Calculated properties

compound  space group  case  functional  remark  mean lateral strain ε_lat [%]
tetragonal Bi2O2Se  I4/mmm  -2.4% uniaxial deformation along [001]  PBEsol  -  0.506
tetragonal Mn2CuAuIn8  P422  +1% uniaxial deformation along [110]  PBE  -  -0.282
rhombohedral Li2TaNbO6  R3  -0.75% uniaxial deformation along [0001]  PBEsol  -  0.221
trigonal In5GaSe5S  P3m1  +3% uniaxial deformation along [1-100]  PBE+D3(BJ)  -  -0.857
BaCaTi2O6  P4/mmm  -1% uniaxial strain along [001]  PBEsol  -  0.245
K2MoCl3Br3  R3m  -2.25% uniaxial strain along [0001]  PBE  -  0.684
rhombohedral Zn2SnGeO6  R3  +2% uniaxial deformation along [0001]  LDA  -  -0.424
tetragonal BaCuGaP2  I-4m2  -0.5% uniaxial deformation along [100]  PBEsol  doubtful  0.077
rhombohedral Ga2Al3P2As3  R3m  +3% uniaxial deformation along [1-100]  PBEsol  -  -0.711
rhombohedral ordered Sc0.75In0.25N  R-3m  +0.75% uniaxial deformation along [1-100]  PBE  -  -0.156
tetragonal Ba2ZrTiO6  P4/mmm  +3% uniaxial deformation along [001]  r²SCAN  -  -0.663
ZnSiO3  R32  -2% uniaxial strain along [0001]  PBEsol  -  0.416